DFT results

hafnium vanadium chromium nitride (HfVCr2N2) in Amm2, same cell size and shape as HfVMo2N2 by DFT (PBEsol) → density of states within about 0.2 eV of the Fermi level 0.855 states/eV per atom, spin polarisation near the Fermi level 1.55 %, largest spin moment on one atom 1.459 μB
ruthenium iron zinc carbide (RuFe2ZnC) in P4/mmm by PBEsol+SOC → density of states within about 0.2 eV of the Fermi level 0.668 states/eV per atom, largest spin moment on one atom 1.877 μB, largest orbital moment on one atom, in size 0.060 μB
potassium iron phosphide (KFeP) in P4/nmm, pressurized to 1.5 GPa by DFT (r2SCAN) → density of states within about 0.2 eV of the Fermi level 0.506 states/eV per atom
Fe-Pt-Al compound FePtAl in P63/mmc by DFT (LDA) → density of states within about 0.2 eV of the Fermi level 1.010 states/eV per atom, spin polarisation near the Fermi level -61.77 %, largest spin moment on one atom 2.466 μB
lithium magnesium platinum arsenide (LiMgPtAs) in F-43m by rMS-RPBEl → density of states within about 0.2 eV of the Fermi level 0.147 states/eV per atom
Ni-Cu-Sn compound Ni2CuSn in P4/mmm by hybrid DFT (HSE06) → density of states within about 0.2 eV of the Fermi level 0.358 states/eV per atom, mean Fermi velocity 6.582 10⁵ m/s, shear modulus (Hill average) 62.84 GPa, Young's modulus (Hill average) 166.5 GPa, elastic constant C11 218.5 GPa, elastic constant C12 114.6 GPa
hafnium titanium carbide (HfTi4C5) in R-3m, uniaxial strain ∥ [11-20]: +3%, transverse dimensions constant by DFT (PBEsol) → density of states within about 0.2 eV of the Fermi level 0.158 states/eV per atom, energy relative to the unstrained cell 13.91 meV/atom, uniaxial stress, positive in tension 13.91 GPa
calcium magnesium cobalt silicide (CaMgCo2Si2) in P-3m1, pressurized to 9 GPa by DFT (r2SCAN) → density of states within about 0.2 eV of the Fermi level 0.313 states/eV per atom, spin polarisation near the Fermi level 30.47 %, largest spin moment on one atom 0.545 μB
Hf-Pd-Al compound HfPd5Al4 in P4/mmm by vdW-DF3-opt2 → density of states within about 0.2 eV of the Fermi level 0.495 states/eV per atom
WAs2 in Cmc21 by WC → density of states within about 0.2 eV of the Fermi level 0.214 states/eV per atom
HgGe3C2 in P3m1 by SG4 → density of states within about 0.2 eV of the Fermi level 0.272 states/eV per atom
Ti-Co compound TiCo7 in P-6m2, +1.5% equibiaxial strain in (0001), other strain components zero by v2-sregTM (remark: doubtful) → density of states within about 0.2 eV of the Fermi level 1.040 states/eV per atom, spin polarisation near the Fermi level -64.04 %, largest spin moment on one atom 1.664 μB
Pd2Cd in P63/mmc by rSCAN → density of states within about 0.2 eV of the Fermi level 0.296 states/eV per atom
SbAl2NAs2 in Imm2 by LAK → density of states within about 0.2 eV of the Fermi level 0.284 states/eV per atom
SrMgAg5 in I-4m2, -1% biaxial strain in the (001) plane by r2SCAN-L → density of states within about 0.2 eV of the Fermi level 0.388 states/eV per atom
Pd-Cu compound PdCu8 in I4/mmm by PBEsol+SOC (remark: doubtful: the k-mesh, or the interpolation on it, may be too coarse) → density of states within about 0.2 eV of the Fermi level 0.303 states/eV per atom
V6GaIr in Pm-3 by SCAN → density of states within about 0.2 eV of the Fermi level 0.882 states/eV per atom
CeMn3B2 in P6/mmm by WC → density of states within about 0.2 eV of the Fermi level 1.031 states/eV per atom, spin polarisation near the Fermi level -58.69 %, largest spin moment on one atom 1.417 μB
SrHfSb in I4/mmm by v2-sregTM → density of states within about 0.2 eV of the Fermi level 0.839 states/eV per atom
W-Mo-Ru-Ag compound WMoRu5Ag in Amm2, +0.8% isotropic strain within the (001) plane by DFT (PBEsol) (remark: doubtful: the average over energy may be far from the value at the Fermi level itself, and can even change the other way) → density of states within about 0.2 eV of the Fermi level 0.792 states/eV per atom
XA-type Fe2CoSi, +3% equibiaxial strain in (001), other strain components zero by hybrid DFT (HSE06) (remark: doubtful: the run may have ended in a false, metastable or unconverged electronic or spin state) → density of states within about 0.2 eV of the Fermi level 0.498 states/eV per atom, spin polarisation near the Fermi level -50.98 %, largest spin moment on one atom 3.055 μB
cobalt palladium platinum telluride (CoPd2PtTe6) in R-3, pressurized to 0.5 GPa by r2SCAN+rVV10 (remark: doubtful) → density of states within about 0.2 eV of the Fermi level 0.455 states/eV per atom
Y2Hf3N4 in P-3m1, on the lattice of Sc2Hf3N4 by r2SCAN+SOC (remark: doubtful) → density of states within about 0.2 eV of the Fermi level 0.290 states/eV per atom
Er-Ti-Ga compound ErTi2Ga4 in I4/mmm by MS-B86bl (remark: doubtful) → density of states within about 0.2 eV of the Fermi level 1.142 states/eV per atom, spin polarisation near the Fermi level -36.57 %
CrSi2-type WAl2 by WC → density of states within about 0.2 eV of the Fermi level 0.745 states/eV per atom
Ti2V2C3 in R3m, -2% biaxial strain in the (0001) plane by WC → density of states within about 0.2 eV of the Fermi level 0.462 states/eV per atom
Fe-Pt-Pd compound Fe5Pt4Pd in Pmmm by r2SCAN-L → density of states within about 0.2 eV of the Fermi level 0.594 states/eV per atom, spin polarisation near the Fermi level -43.84 %, largest spin moment on one atom 2.962 μB
Ag-Cu-Bi compound AgCu2Bi4 in R-3m, pressurized to 1.5 GPa by rMS-RPBEl → density of states within about 0.2 eV of the Fermi level 0.436 states/eV per atom
BaIr2Ga5 in Immm, +3% shear strain between [001] and [100] by DFT (r2SCAN) → density of states within about 0.2 eV of the Fermi level 0.395 states/eV per atom, energy relative to the unstrained cell 1.497 meV/atom, shear stress 0.787 GPa
Nb-In-Ga compound Nb6InGa in Pm-3, -1.2% uniaxial deformation along [111] by DFT (PBEsol) (remark: doubtful: the cells may differ in a second way, such as a distortion that only some of them made, so their differences needn't come from the stated change) → density of states within about 0.2 eV of the Fermi level 1.391 states/eV per atom, energy relative to the unstrained cell 0.474 meV/atom
tin zinc selenide (SnZn4Se5) in I4/mmm, pressurized to 15 GPa by DFT (PBEsol) → density of states within about 0.2 eV of the Fermi level 0.200 states/eV per atom
BaNiPb2 in Cmcm, +1% uniaxial strain along [100] by HSE03 → density of states within about 0.2 eV of the Fermi level 0.550 states/eV per atom, energy relative to the unstrained cell 0.477 meV/atom, uniaxial stress, positive in tension 0.515 GPa